crystal & theory & remark & result \\
\hline
Pm-3m KTaO3(110) on Pm-3m SrTiO3(110), fit 2 & r2SCAN+rVV10 with HSE06 band edges & - & band offset VBM(KTaO$_{3}$) − VBM(SrTiO$_{3}$) -0.257 eV; band offset CBM(KTaO$_{3}$) − CBM(SrTiO$_{3}$) -0.162 eV \\
rhombohedral NaInSe$_{2}$ (10$\bar{1}$4)/rhombohedral NaHoS$_{2}$ (10$\bar{1}$4) & r2SCAN+rVV10 with HSE06 band edges & 4f levels left out & band offset VBM(NaInSe$_{2}$) − VBM(NaHoS$_{2}$) 0.627 eV; band offset CBM(NaInSe$_{2}$) − CBM(NaHoS$_{2}$) -0.702 eV \\
Pm-3m KZnF3(100) on Pm-3m SrTiO3(100) & r2SCAN+rVV10 with HSE06 band edges & - & band offset VBM(KZnF$_{3}$) − VBM(SrTiO$_{3}$) -1.96 eV; band offset CBM(KZnF$_{3}$) − CBM(SrTiO$_{3}$) 1.08 eV \\
cubic NaCl (100)/cubic ZrOS (110), coincidence cell 2 & r2SCAN+rVV10 with HSE06 band edges & - & band offset VBM(NaCl) − VBM(ZrOS) -1.58 eV; band offset CBM(NaCl) − CBM(ZrOS) 1.62 eV \\
cubic CaF$_{2}$ (111)/orthorhombic SrZnO$_{2}$ (001) & r2SCAN+rVV10 with HSE06 band edges & - & band offset VBM(CaF$_{2}$) − VBM(SrZnO$_{2}$) -3.42 eV; band offset CBM(CaF$_{2}$) − CBM(SrZnO$_{2}$) 2.22 eV \\
hexagonal ZnO (11$\bar{2}$0)/monoclinic AlGa$_{3}$N$_{4}$ (010) [wurtzite (11-20)] & r2SCAN+rVV10 with HSE06 band edges & - & band offset VBM(ZnO) − VBM(AlGa$_{3}$N$_{4}$) -0.649 eV; band offset CBM(ZnO) − CBM(AlGa$_{3}$N$_{4}$) -1.86 eV \\
trigonal HfS$_{2}$ (0001)/tetragonal HgCdTe$_{2}$ (100) [zincblende (110)] & r2SCAN+rVV10 with HSE06 band edges & - & band offset VBM(HfS$_{2}$) − VBM(HgCdTe$_{2}$) -1.52 eV; band offset CBM(HfS$_{2}$) − CBM(HgCdTe$_{2}$) -0.108 eV \\
rock-salt LiF (100)/tetragonal Ba$_{2}$ZnN$_{2}$ (001) & r2SCAN+rVV10 with HSE06 band edges & - & band offset VBM(LiF) − VBM(Ba$_{2}$ZnN$_{2}$) -6.21 eV; band offset CBM(LiF) − CBM(Ba$_{2}$ZnN$_{2}$) 4.45 eV \\
P31c Si3N4(10-10) on I-42d CuAlS2(101) & r2SCAN+rVV10 with HSE06 band edges & - & band offset VBM(Si$_{3}$N$_{4}$) − VBM(CuAlS$_{2}$) -0.329 eV; band offset CBM(Si$_{3}$N$_{4}$) − CBM(CuAlS$_{2}$) 2.68 eV \\
P-3m1 MgCl2(0001) on Cmcm DyCl3(010) & r2SCAN+rVV10 with HSE06 band edges & 4f levels left out & band offset VBM(MgCl$_{2}$) − VBM(DyCl$_{3}$) -0.494 eV; band offset CBM(MgCl$_{2}$) − CBM(DyCl$_{3}$) 1.72 eV \\
F-43m CuI(100) on I-42d CuBSe2(110) & r2SCAN+rVV10 with HSE06 band edges & - & band offset VBM(CuI) − VBM(CuBSe$_{2}$) 0.736 eV; band offset CBM(CuI) − CBM(CuBSe$_{2}$) 0.947 eV \\
orthorhombic YF$_{3}$ (010)/tetragonal GeO$_{2}$ (110) & r2SCAN+rVV10 with HSE06 band edges & - & band offset VBM(YF$_{3}$) − VBM(GeO$_{2}$) -2.63 eV; band offset CBM(YF$_{3}$) − CBM(GeO$_{2}$) 3.94 eV \\
Pnma LaYO3(110) on 4H SiC(10-10) & r2SCAN+rVV10 with HSE06 band edges & - & band offset VBM(LaYO$_{3}$) − VBM(SiC) -1.18 eV; band offset CBM(LaYO$_{3}$) − CBM(SiC) 2.03 eV \\
α-Mg$_{3}$Sb$_{2}$ (10$\bar{1}$1)/cubic LiI (100) & r2SCAN+rVV10 with HSE06 band edges & - & band offset VBM(Mg$_{3}$Sb$_{2}$) − VBM(LiI) 2.59 eV; band offset CBM(Mg$_{3}$Sb$_{2}$) − CBM(LiI) -1.86 eV \\
perovskite KTaO$_{3}$ (110)/cubic BaSnO$_{3}$ (110), coincidence cell 2 & r2SCAN+rVV10 with HSE06 band edges & - & band offset VBM(KTaO$_{3}$) − VBM(BaSnO$_{3}$) 0.106 eV; band offset CBM(KTaO$_{3}$) − CBM(BaSnO$_{3}$) 0.952 eV \\
orthorhombic SrGa$_{2}$Te$_{4}$ (010)/cubic BeS (111)B & r2SCAN+rVV10 with HSE06 band edges & - & band offset VBM(SrGa$_{2}$Te$_{4}$) − VBM(BeS) 1.13 eV; band offset CBM(SrGa$_{2}$Te$_{4}$) − CBM(BeS) -2.10 eV \\
trigonal MgO$_{2}$H$_{2}$ (0001)/cubic GaN (110), coincidence cell 3 & r2SCAN+rVV10 with HSE06 band edges & - & band offset VBM(MgO$_{2}$H$_{2}$) − VBM(GaN) -2.05 eV; band offset CBM(MgO$_{2}$H$_{2}$) − CBM(GaN) 1.49 eV \\
zinc-blende ZnTe (110)/rhombohedral RbTmO$_{2}$ (0001), coincidence cell 2 & r2SCAN+rVV10 with HSE06 band edges & 4f levels left out & band offset VBM(ZnTe) − VBM(RbTmO$_{2}$) -1.29 eV; band offset CBM(ZnTe) − CBM(RbTmO$_{2}$) -4.37 eV \\
TiO$_{2}$ (100) (P4$_{2}$/mnm)/orthorhombic PbCl$_{2}$ (101) & r2SCAN+rVV10 with HSE06 band edges & - & band offset VBM(TiO$_{2}$) − VBM(PbCl$_{2}$) -0.481 eV; band offset CBM(TiO$_{2}$) − CBM(PbCl$_{2}$) -1.36 eV \\
Pnma NaMgF3(010) on P63mc GaN(11-20) & r2SCAN+rVV10 with HSE06 band edges & - & band offset VBM(NaMgF$_{3}$) − VBM(GaN) -4.24 eV; band offset CBM(NaMgF$_{3}$) − CBM(GaN) 2.16 eV \\
Fm-3m NaCl(100) on Pbca PdS2(001) & r2SCAN+rVV10 with HSE06 band edges & - & band offset VBM(NaCl) − VBM(PdS$_{2}$) -2.45 eV; band offset CBM(NaCl) − CBM(PdS$_{2}$) 3.33 eV \\
stannite Ag$_{2}$ZnSnS$_{4}$ (103)/rhombohedral KBrO$_{3}$ (11$\bar{2}$0) & r2SCAN+rVV10 with HSE06 band edges & - & band offset VBM(Ag$_{2}$ZnSnS$_{4}$) − VBM(KBrO$_{3}$) 2.46 eV; band offset CBM(Ag$_{2}$ZnSnS$_{4}$) − CBM(KBrO$_{3}$) -1.00 eV \\
orthorhombic SrZrO$_{3}$ (010)/monoclinic Ga$_{2}$O$_{3}$ (100) & r2SCAN+rVV10 with HSE06 band edges & - & band offset VBM(SrZrO$_{3}$) − VBM(Ga$_{2}$O$_{3}$) -0.0567 eV; band offset CBM(SrZrO$_{3}$) − CBM(Ga$_{2}$O$_{3}$) 1.08 eV \\
cubic LiI (110)/hexagonal Ba$_{4}$Ta$_{2}$O$_{9}$ (10$\bar{1}$0) & r2SCAN+rVV10 with HSE06 band edges & - & band offset VBM(LiI) − VBM(Ba$_{4}$Ta$_{2}$O$_{9}$) 1.38 eV; band offset CBM(LiI) − CBM(Ba$_{4}$Ta$_{2}$O$_{9}$) 0.739 eV \\
I-42m Zr3GeO8(001) on P2/c ScTaO4(010) & r2SCAN+rVV10 with HSE06 band edges & - & band offset VBM(Zr$_{3}$GeO$_{8}$) − VBM(ScTaO$_{4}$) 0.159 eV; band offset CBM(Zr$_{3}$GeO$_{8}$) − CBM(ScTaO$_{4}$) 0.0816 eV \\
orthorhombic GeS (001)/cubic SrO (100) & r2SCAN+rVV10 with HSE06 band edges & - & band offset VBM(GeS) − VBM(SrO) 1.73 eV; band offset CBM(GeS) − CBM(SrO) -1.35 eV \\
trigonal La$_{2}$O$_{3}$ (0001)/orthorhombic SrGd$_{2}$O$_{4}$ (001) & r2SCAN+rVV10 with HSE06 band edges & 4f levels left out & band offset VBM(La$_{2}$O$_{3}$) − VBM(SrGd$_{2}$O$_{4}$) 0.257 eV; band offset CBM(La$_{2}$O$_{3}$) − CBM(SrGd$_{2}$O$_{4}$) 0.444 eV \\
cubic CaF$_{2}$ (111)/orthorhombic Ag$_{2}$SO$_{4}$ (001) & r2SCAN+rVV10 with HSE06 band edges & - & band offset VBM(CaF$_{2}$) − VBM(Ag$_{2}$SO$_{4}$) -3.01 eV; band offset CBM(CaF$_{2}$) − CBM(Ag$_{2}$SO$_{4}$) 3.32 eV \\
orthorhombic AlGaN$_{2}$ (010) [wurtzite (10-10)]/trigonal CaMg$_{2}$N$_{2}$ (0001) & r2SCAN+rVV10 with HSE06 band edges & - & band offset VBM(AlGaN$_{2}$) − VBM(CaMg$_{2}$N$_{2}$) -1.26 eV; band offset CBM(AlGaN$_{2}$) − CBM(CaMg$_{2}$N$_{2}$) -0.181 eV \\
Fm-3m MgS(100) on F-43m ZnS(110) & r2SCAN+rVV10 with HSE06 band edges & - & band offset VBM(MgS) − VBM(ZnS) -0.339 eV; band offset CBM(MgS) − CBM(ZnS) 0.0915 eV \\
cubic AlAs (100)/cubic CaS (100) & r2SCAN+rVV10 with HSE06 band edges & - & band offset VBM(AlAs) − VBM(CaS) 1.68 eV; band offset CBM(AlAs) − CBM(CaS) 0.263 eV \\
cubic Na$_{2}$S (111)/tetragonal SrAu$_{2}$O$_{4}$ (100), coincidence cell 2 & r2SCAN+rVV10 with HSE06 band edges & - & band offset VBM(Na$_{2}$S) − VBM(SrAu$_{2}$O$_{4}$) 0.776 eV; band offset CBM(Na$_{2}$S) − CBM(SrAu$_{2}$O$_{4}$) 1.23 eV \\